Computed values

* PtNi15 (space group P-6m2): GGA-PBEsol lowest optical phonon at the zone centre (negative if imaginary) 85.99 cm⁻¹
* ScMn2Ga4 (space group I4/mmm): HSE06 (remark: doubtful) lowest optical phonon at the zone centre (negative if imaginary) 71.30 cm⁻¹
* ordered Hf0.8Zr0.2Mn (space group P4/mmm): PET-OMat-S (machine-learned potential) lowest optical phonon at the zone centre (negative if imaginary) 38.06 cm⁻¹
* ordered Cs0.5K2.5Sb (space group P3m1): GGA-PBEsol lowest optical phonon at the zone centre (negative if imaginary) 32.61 cm⁻¹
* magnesium boron nitride (space group P4/mmm): WC lowest optical phonon at the zone centre (negative if imaginary) 148.4 cm⁻¹
* Ti2FePt (space group P4/mmm): GGA-PBEsol lowest optical phonon at the zone centre (negative if imaginary) 94.39 cm⁻¹
* Ca2HgO3 (space group Immm): BLYP lowest optical phonon at the zone centre (negative if imaginary) 61.72 cm⁻¹
* Sc3In3Sb2S4 (space group P-1): PET-OMat-S (machine-learned potential) lowest optical phonon at the zone centre (negative if imaginary) -43.51 cm⁻¹
* ZnInPTe (space group R3m): PET-OMAD-S (machine-learned potential) lowest optical phonon at the zone centre (negative if imaginary) 44.01 cm⁻¹
* Sc4Sb2PS (space group P4/mmm): GGA-PBEsol lowest optical phonon at the zone centre (negative if imaginary) 67.93 cm⁻¹
* FeIr4Al3 (space group P4/mmm): GGA-PBEsol lowest optical phonon at the zone centre (negative if imaginary) 109.9 cm⁻¹
* MgZn2Cl6 (space group C2/m): rVV10 lowest optical phonon at the zone centre (negative if imaginary) 57.35 cm⁻¹
* C13H9NSe (space group P212121), at 2 GPa: r2SCAN+D3(BJ) lowest optical phonon at the zone centre (negative if imaginary) 28.05 cm⁻¹
* MnCo2Ni9 (space group P4/mmm): r²SCAN lowest optical phonon at the zone centre (negative if imaginary) 111.0 cm⁻¹
* HfZrAg (space group I4mm): r²SCAN lowest optical phonon at the zone centre (negative if imaginary) 109.5 cm⁻¹
* RuAgCo2Al4 (space group I4/mmm): BEEF-vdW lowest optical phonon at the zone centre (negative if imaginary) 118.8 cm⁻¹
* Hg2Mg5S7 (space group I-4m2): r²SCAN lowest optical phonon at the zone centre (negative if imaginary) 17.91 cm⁻¹, mean electronic relative permittivity 4.869, long-wavelength refractive index (mean over directions) 2.207
* tin(II) selenide, two-dimensional structure, biaxially strained in plane by +3%: LDA lowest optical phonon at the zone centre (negative if imaginary) 47.18 cm⁻¹
* Sc4C (space group Cmce): SevenNet-0 (machine-learned potential) lowest optical phonon at the zone centre (negative if imaginary) 31.90 cm⁻¹
* CoPtNiSi6 (space group P3m1): MACE-MPA-0 (machine-learned potential) lowest optical phonon at the zone centre (negative if imaginary) 43.79 cm⁻¹
* NpPt (space group Cmcm), +3% equibiaxial strain in (001): PET-OMat-S (machine-learned potential) lowest optical phonon at the zone centre (negative if imaginary) 48.34 cm⁻¹
* Nb2Mn3Co (space group R-3m): MACE-MPA-0 (machine-learned potential) lowest optical phonon at the zone centre (negative if imaginary) 41.71 cm⁻¹
* ordered Cd0.5Hg0.5S0.5Te0.5 (space group P3m1), +1% equibiaxial strain in (11-20): PET-MAD-S 1.6 (machine-learned potential) lowest optical phonon at the zone centre (negative if imaginary) 28.97 cm⁻¹
* ZnAl2HfN4 (space group Pm): GGA-PBEsol lowest optical phonon at the zone centre (negative if imaginary) 114.7 cm⁻¹